First-principles data

iridium monosilicide (space group Pnma, orthorhombic), vacancy-mediated Si self-diffusion jump, d = 3.62 Å, Δ(x, y, z) = (-0.5, 0, 0.37) in fractional coordinates; LAK + a wind-force scattering model (remark: the same calculation in r2SCAN missed its lab check; the crystal distorts easily, so it may depend on the cell; may depend on the cell's size; its sign is often wrong in transition metals); wind effective valence times resistivity, K, with the current parallel to the atomic jump (negative sign for a wind force along the electron flow) 214 μΩ cm
thermal atomic layer deposition of iridium on the Ir(111) surface from Ir(EtCp)(cod) followed by O<sub>2</sub> and then NH<sub>3</sub>, doses: 10 Pa for 2 s then 100 Pa for 10 s then 100 Pa for 10 s, with 5 s purges, cod: 1,5-cyclooctadiene; a mean-field microkinetic model on rev-vdW-DF2 (worse than guessing on published processes) (remark: this model missed its lab check; the model has no sink for the precursor's carbon, so any that stays limits growth; rests on which adsorbates are assumed to crowd each other; the precursor may go on decomposing, so the real window may end far lower; the film may be impure); lower limit of the ALD temperature window (scanned from 50 to 400 °C) 300 °C
OH- and H-passivated Si(100)-(2×1) with one of each on every dimer and the OH groups lined up on a single side of the row, reaction O-H* + MoO2Cl2 → O-MoOCl2(OH)*, cell footprint 1.18 nm², gas pressure set to 10 Pa; transition-state theory on HSE06-D3(BJ)//r2SCAN+rVV10 (remark: r2SCAN+rVV10 missed its lab check on sticking probabilities; a higher saddle may lie on the way; an unconfirmed saddle; from a constrained structure, not a true saddle; with estimated vibrations); log10[k(250 °C)/s⁻¹] for the adsorbed precursor state reacting 1.6
low-density amorphous InGaZnO<sub>4</sub> (4.75 g/cm³), H atom (neighbours Ga at 1.62 Å (which has 3 O), In at 2.19 Å (3 O); nearest O at 2.70 and 2.83 Å) at an O vacancy holding one H (charge 0; as H on metal; the missing O was bonded to 1 In, 1 Ga and 1 Zn; nearest metals In at 1.8 Å, Zn at 2.0 Å, Ga at 2.3 Å, In at 3.7 Å and Zn at 4.1 Å); LAK on r2SCAN geometries (remark: a learned potential made the glass; this form is never the stable one in HSE06); site-projected s spin magnetisation (PAW sphere) 0.025 electrons
RuBr<sub>2</sub>(CO)<sub>3</sub>⁻ formation from gaseous RuBr<sub>2</sub>(CO)<sub>4</sub> by electron-induced dipolar dissociation with loss of CO⁺; PBE0-D3(BJ)//ωB97X-D3(BJ) (remark: not checked against measurements); E<sub>th</sub> (thermochemical, 0 K) 12.38 eV
an isolated pair of neutral Ne and Ga atoms, lowest electronic state found, head-on collision, by centre-of-mass energy; scalar-relativistic Hartree-Fock (remark: not checked against measurements); turning-point distance for a collision energy of 1000 eV 0.4241 Å; turning-point distance for a collision energy of 3000 eV 0.2782 Å
Al(C<sub>2</sub>H<sub>5</sub>)<sub>2</sub>F(ads) on Al<sub>3</sub>Ta(110) with Al termination; detailed balance with unit sticking on RPBE//rev-vdW-DF2 (remark: the same calculation in rev-vdW-DF2 missed its lab check on binding energies); log10(k<sub>des</sub>/s⁻¹) at 200 °C 12.1; log10(k<sub>des</sub>/s⁻¹) at 300 °C 13.2; log10(k<sub>des</sub>/s⁻¹) at 400 °C 14.0
α-germanium(II) selenide, tin-for-selenium substitution; DD-RSH-CAM (remark: a further charge may be stable); most positive stable charge 0.00 e; lowest charge state that is stable -2 e
reaction Ru(acac)2(CO)2* → Ru(acac)2(CO)* + CO* on Ru(0001) precovered with 1.3 acac per nm², 1.59 nm² cell, acac: acetylacetonate; harmonic transition-state theory on optB88-vdW//rev-vdW-DF2 (remark: the same calculation in rev-vdW-DF2 missed its lab check on clean surfaces' barriers; may be too fast, as any rise to the separated fragments isn't counted); log₁₀ of the forward rate constant k<sub>f</sub> (s⁻¹) at 200 °C 8.5; log₁₀ of the forward rate constant k<sub>f</sub> (s⁻¹) at 300 °C 9.3; log₁₀ of the forward rate constant k<sub>f</sub> (s⁻¹) at 400 °C 9.9
dissociation of TiF⁺ into Ti and F⁺ in the gas phase; ωB97M-V//ωB97X-D3(BJ) (remark: not checked against measurements; a ground state's spin is unsure); 0 K dissociation energy 16.35 eV
cubic dysprosium(III) oxide, copper interstitial; r2SCAN with HSE06 band edges (remark: a lower state may be missing; the carriers may be the host's own; such peaks were too low in GaN); photoluminescence peak energy for radiative recombination of a conduction-band electron with the defect in charge state +2 2.66 eV
amorphous oxide with a metal composition of In:Ga:Zn = 4:1:1, O atom (neighbours Ga at 1.80 Å (which has 4 O), Zn at 1.97 Å (4 O), In at 2.13 Å (6 O)), quenched sample no. 1, free of defects, convolved with a 1 eV broadening function, energies calibrated on the observed peak of ZnO; r2SCAN with half a core hole (remark: not checked against measurements; a learned potential made the glass); X-ray absorption cross-section σ at O K-edge peak 1 of 2 1.18 Mb; O K-edge absorption cross section at the 2nd of 2 peaks 1.14 Mb
bare Cu<sub>2</sub>O(111) surface, reaction SiMe3(NMe2) → SiMe3* + NMe2* (dissociative adsorption), lateral cell area of 1.24 nm²; RPBE//r2SCAN+rVV10 (remark: r2SCAN+rVV10 missed its lab check on barriers; the reference surface relaxed to a lower form); ΔE‡ (from the adsorbed state) 1.36 eV; TS energy vs. separated reactants 1.35 eV; reverse barrier 0.80 eV
amorphous Ga2O3, Ga atom (neighbours O at 1.82, 1.84, 1.84 and 1.87 Å; nearest metal Ga at 3.06 Å; 4.54 Å from the defect) at an O vacancy (charge +1; the missing O was bonded to 3 Ga; nearest metals Ga at 1.7 Å, Ga at 2.5 Å, Ga at 2.6 Å, Ga at 3.6 Å and Ga at 3.6 Å); HSE06 on r2SCAN geometries (remark: not checked against measurements; a learned potential made the glass; this method's Ga and In couplings were 30 to 70% too small in two measured radicals; the isotropic part lacks core polarization; this form is never the stable one in HSE06); ⁶⁹Ga Fermi-contact hyperfine constant 49.2 MHz; smallest-magnitude principal component of the ⁶⁹Ga HFC tensor 47.0 MHz; ⁶⁹Ga hyperfine tensor eigenvalue of second-largest magnitude 47.5 MHz; largest-magnitude principal value of the ⁶⁹Ga hyperfine tensor 53.0 MHz
gas-phase DEA reaction e⁻ + PCl → P + Cl⁻; B2GP-PLYP-D3(BJ)//ωB97X-D3(BJ) (remark: not checked against measurements); E<sub>th</sub> (thermochemical, 0 K) -0.24 eV
conversion of one Mo(CH<sub>2</sub>CHCHCH<sub>2</sub>)<sub>3</sub>(g) with 6 HCHO(g) to Mo(s), releasing 6 C<sub>2</sub>H<sub>2</sub>(g), 6 CO(g) and 9 H<sub>2</sub>(g); RPBE//rev-vdW-DF2 (remark: this method missed its lab check, putting depositions too far uphill); electronic contribution to the reaction energy 13.43 eV; Δ<sub>r</sub>G at 200 °C, p<sub>i</sub> = 1 bar for every gas 1.74 eV; Δ<sub>r</sub>G at 300 °C, p<sub>i</sub> = 1 bar for every gas -0.26 eV; Δ<sub>r</sub>G at 400 °C, p<sub>i</sub> = 1 bar for every gas -2.28 eV
perovskite SrTiO3 with 3 Zr for Ti in 8 formula units, one quasi-random cell, stress-free; HSE06 on r2SCAN+rVV10 geometries (remark: not checked against measurements); energy measured from the phase-separated perovskites 0.625 SrTiO<sub>3</sub> + 0.375 SrZrO<sub>3</sub> 77.1 meV per formula unit
methylated amorphous SiO2 (a model of SiOCH), with 2.8 Si-CH3 and 1.4 OH per nm², reaction BuSH → SBu* + H* (by S-H scission, opening one of the surface's Si-O bonds; BuSH = butanethiol), 1.45 nm² cell; r2SCAN+rVV10 (remark: not checked against measurements; one patch of a glass that a learned potential made; the slab may have a lower form); reaction energy before product desorption, relative to the separated reactants -0.40 eV
Pt(MeCp)Me3 adsorbed on Si0.5Ge0.5(100), with OH on each dimer's Si and H on its Ge, on alternate sides of the row, coverage 0.82 per nm², intact; rev-vdW-DF2//r2SCAN+rVV10 (remark: not checked against measurements; one random arrangement of the alloy); adsorption energy E<sub>ads</sub> (negative = exothermic) -0.68 eV
a free-standing (112) film of 8 cation layers cut from tetragonal (P42/nmc) ZrO2, indexed on a 3.6 × 3.6 × 5.2 Å cell, with 1 × (3 O replaced by 2 N) on each face per 37 Å² cell; HSE06 on r2SCAN+rVV10 geometries (remark: not checked against measurements); relative energy of the parent bulk polymorph, referenced to bulk monoclinic P21/c 95.3 meV per cation
oxygen interstitial in the subsurface region of Mo<sub>3</sub>Si(110) (Si-terminated), 1.5 O atoms/nm², lowest-energy site 2.15–4.3 Å below the surface; rev-vdW-DF2 (remark: this method missed its lab check on pure metals); O incorporation energy referenced to gaseous H<sub>2</sub>O minus H<sub>2</sub> (negative means exothermic) 2.31 eV; E − E(O on surface) 3.00 eV
hydrogenated amorphous silicon nitride (SiN:H) with 20% H (modelled as Si44N62H26), reaction Si-N + CH3OH → Si-OCH3 + H-N of one molecule with one Si-N bond, at one 1.76 Å bond picked as typical, with the attacked Si bonded to 4 N, and the leaving N to 1 H and 2 Si at angles of 103° and 121° to the bond; r2SCAN on r2SCAN+rVV10 geometries (remark: not checked against measurements; the glass is a bond-switching model; other bonds change too); ΔE(free molecule + empty glass → pre-reaction complex) 1.26 eV
substitutional fluorine impurity (F_O) in an amorphous oxide of In and Zn in the atomic ratio 5:1, averaged over sites; r2SCAN meta-GGA (remark: a learned potential made the glass; not checked against measurements; the sites that gave a value needn't be typical); O-vacancy filling reaction energy vs. ½F<sub>2</sub> (q<sub>empty</sub> = +2, q<sub>filled</sub> = +1, E<sub>F</sub> at CBM, favorable below zero) -3.96 eV; O-vacancy filling reaction energy vs. ½F<sub>2</sub> (q<sub>empty</sub> = 0, q<sub>filled</sub> = +1, E<sub>F</sub> at CBM, favorable below zero) -5.37 eV
a free-standing (001) film of 6 cation layers cut from tetragonal (P42/nmc) Hf0.5Zr0.5O2, indexed on a 3.6 × 3.6 × 5.2 Å cell, Hf and Zr in alternate planes, with 4 H2O taken up on each face per 26 Å² cell; r2SCAN+rVV10 (remark: not checked against measurements; the film left that phase as it relaxed, and what it became depends on the search); mean bond distance from surface O to its 2 nearest-neighbor cations 2.02 Å; mean QTAIM charge of surface O with 2 nearest-neighbour cations -1.27 e; mean bond distance from surface O to its 3 nearest-neighbor cations 2.13 Å; mean QTAIM charge of surface O with 3 nearest-neighbour cations -1.34 e; mean d(M–OH) for surface OH bonded to 2 cations 2.18 Å; average Bader charge of surface OH bonded to 2 cations -0.70 e